Task: estimate the HSE06 hybrid DFT result for Cu4DyIn [F-43m, no. 216] (remark: doubtful: the cells may be in different spin or electronic states, so their differences needn't come from the stated change).
Answer: density of states within about 0.4 eV of the Fermi level 0.729 states/eV per atom, spin polarisation near the Fermi level -91.90 % and largest spin moment on one atom 4.984 μB

Q: What does SOGGA give for the point defect Sb_{Se} (site 8 of 10) in MoNb2Se10Ta2 [Cm, no. 8] (substituted fraction x = 1/30)?
A: The density of states within about 0.4 eV of the Fermi level is 0.589 states/eV per atom.

Task: estimate the HSE06 hybrid DFT result for Zn substituting for Ge in SrPdCuGe2 [I-4m2] (1 in 10).
Answer: density of states within about 0.4 eV of the Fermi level 0.365 states/eV per atom

Task: estimate the HISS result for the point defect Si_{Ga} in Cr4GaNb [F-43m, no. 216] (substituted fraction x = 1/4).
Answer: density of states within about 0.4 eV of the Fermi level 0.339 states/eV per atom

Q: What does DFT (PBEsol) give for the neutral point defect Ge_{Mo} (site 2 of 3) in GeMo5Nb6 [C2/m, no. 12] (24-atom host supercell)?
A: The density of states within about 0.4 eV of the Fermi level is 0.608 states/eV per atom.

Task: estimate the vdW-DF-cx result for Nb4O5 [P42/nmc].
Answer: density of states within about 0.4 eV of the Fermi level 0.321 states/eV per atom

Q: What does DFT-LDA give for a neutral La vacancy in La4Si3 [I-43d] (28-atom cell)?
A: The density of states within about 0.4 eV of the Fermi level is 0.764 states/eV per atom.

Task: estimate the r2SCAN meta-GGA result for a neutral Si interstitial in Y2Ru3RhSi4 [P-4m2] (30-atom cell).
Answer: density of states within about 0.4 eV of the Fermi level 0.400 states/eV per atom

Q: What does DFT (PBEsol) give for Ru substituting for Au in Nb3Au2 [I4/mmm] (1 in 10)?
A: The density of states within about 0.4 eV of the Fermi level is 0.710 states/eV per atom.

Task: estimate the DFT (PBEsol) result for a neutral Ga vacancy (5-fold site) in Ca2Cu4ZnGa3 [P-4m2] (30-atom cell).
Answer: density of states within about 0.4 eV of the Fermi level 0.477 states/eV per atom

Q: What does DFT-LDA give for Al2Fe [Fd-3m, no. 227]?
A: The density of states within about 0.4 eV of the Fermi level is 0.647 states/eV per atom.

Task: estimate the SCAN+rVV10 result for a neutral C vacancy (site 2 of 4) in SnSi6C4Ge3 [Cm] (42-atom cell).
Answer: density of states within about 0.4 eV of the Fermi level 0.167 states/eV per atom